Simulation summary

crystal	space group	case	theory	result
EuAg5Cd	I-4m2	-	r2SCAN	energy of formation -0.18 eV/atom
Y₃Co₂ intermetallic	Pnnm, No. 58	-	r2SCAN+rVV10	largest atomic moment 1.38 μB; magnetisation 0.00 T; size of the spin polarisation at Fermi level 0.0 %; lead of parallel spins over the best other order -9 meV per magnetic atom
NaRa₃SbO₆	R3̄c, No. 167	ion: Mn4+	r2SCAN+U, scaled to measurement	energy of Mn⁴⁺'s ²E line from r2SCAN+U 1.88 eV
Zn2HfTiN4	Pm	-	HSE06+D3	net moment 0.00 μB/atom